BeGaAlO4 (space group R3m); DFT (r2SCAN); computed bandgap energy 4.73 eV